First-principles data

Formula; Symmetry; Method; Result
RbLiThTe3; #63; r2SCAN+rVV10; "EFG tensor eigenvalue V_zz for Rb -0.30 ×10²¹ V/m²; asymmetry parameter of the electric field gradient at Rb 0.94; abs(C_Q) for Rb 0.981 MHz; frequency of the uppermost Rb NQR line 0.558 MHz; EFG tensor eigenvalue V_zz for Li -0.037 ×10²¹ V/m²; asymmetry parameter of the electric field gradient at Li 0.57"
Zn3FeCr8Se16; #160; r2SCAN; "VBM offset between the two spin channels 0.41 eV; E_CBM(opposite spin) − E_CBM 0.09 eV"
SrPtGa2; #63; r2SCAN; "interband ε_2 at 0.5 eV 44; interband ε_2 at 0.75 eV 36; interband ε_2 at 1 eV 32; interband ε_2 at 1.25 eV 22; interband ε_2 at 1.5 eV 22; interband ε_2 at 2 eV 15"
CaTi8Se16; #164; HSE06; calculated energy band gap 0.00 eV